CeY11Co35GaB24 (#8) was studied in r²SCAN, where its calculated band gap Eg equals 0.0 eV.
SnNb2O4 (#51) was studied in r²SCAN, where its calculated band gap Eg equals 0.0 eV.
Within r²SCAN, Ni8Zn3In3Sn10 (#160) is found to have a calculated band gap Eg of 0.0 eV.
Within HSE06, LiCuMgSnS4 (#82) is found to have a calculated band gap Eg of 2.5 eV.
Within HSE06, BeCN2 (P-3c1) is found to have a calculated band gap Eg of 3.5 eV.
Within PBEsol, Ba2Ge2C3 (#12) is found to have a calculated band gap Eg of 0.0 eV.
Pt31SnS32 (Imm2) was studied in r2SCANh, where its calculated band gap Eg equals 0.6 eV.
KPtGa2 (#164) was studied in HSE06, where its calculated band gap Eg equals 0.0 eV.